{"compound": "strontium disilicide", "space_group": "P63/mmc", "method": "TPSS", "remark": "doubtful: it includes the strain energy of another functional's geometry", "energy relative to the I41/amd structure [meV/atom]": 40.60}
{"compound": "lutetium vanadate", "space_group": "P2/c", "method": "DFT (PBEsol)", "energy relative to the I41/amd structure [meV/atom]": 75.83}
{"compound": "scandium orthovanadate", "space_group": "Cmcm", "method": "r2SCAN meta-GGA", "energy relative to the I41/amd structure [meV/atom]": 15.96}
{"compound": "YVO4", "space_group": "Cmcm", "method": "r2SCAN meta-GGA", "energy relative to the I41/amd structure [meV/atom]": 96.31}